## am-HfO$_{2}$ with a surface F concentration of 6.7 at./nm², F atom (bonded to 2 Hf of the surface) of reacted F2 (split into 2 × F (on Hf)), coverage 0.84 per nm²
r2SCAN on r2SCAN+rVV10 geometries results
remark: one small patch, and a learned potential made the glass; the surface is metastable, as it has a lower form; other products may be lower
Bader charge of F (ground state): -0.75 e
Bader charge of F (with the core hole, counting its charge): 0.00 e
adsorbate's gain of Bader electrons with the core hole (which overstates the charge transfer): 0.25

## α-quartz silicon dioxide (P3$_{2}$21), Tc-on-Si substitution, charge +1, spin 1, about C2 symmetry, nucleus: O with 2 Si at 1.60 to 1.62 Å, 4.1 Å from the atom with the most spin, mean of 2 alike
HSE06 results
isotropic ¹⁷O hyperfine coupling a: -0.82 MHz
axial ¹⁷O hyperfine coupling b (A∥ = a + 2b): -0.32 MHz
quadrupole coupling eQVzz/h of ¹⁷O: -5.24 MHz
field-gradient asymmetry η: 0.21
net spin on the atom (in its Voronoi cell): 0.002 electrons
net p spin on the atom (in its PAW sphere): 0.002 electrons